With r2SCAN meta-GGA, we obtain for an In atom (neighbours O at 1.99, 2.03, 2.07 and 2.11 Å; nearest metal Zn at 3.27 Å; 4.49 Å from the defect) at an O vacancy (charge +1; the missing O was bonded to 2 In, 1 Ga and 1 Zn; nearest metals Ga at 1.8 Å, Zn at 2.3 Å, In at 2.4 Å, In at 3.1 Å and Ga at 3.7 Å) in low-density amorphous structure of InGaZnO₄ at 5.24 grams per cubic centimetre (remark: not checked against measurements; a learned potential made the glass; this method's Ga and In couplings were 30 to 70% too small in two measured radicals; the isotropic part lacks core polarization; this form is never the stable one in HSE06) an isotropic ¹¹⁵In hyperfine coupling of 107 MHz, a principal ¹¹⁵In hyperfine value (smallest in size) of 106 MHz, a principal ¹¹⁵In hyperfine value (middle in size) of 106 MHz and a principal ¹¹⁵In hyperfine value (largest in size) of 110 MHz.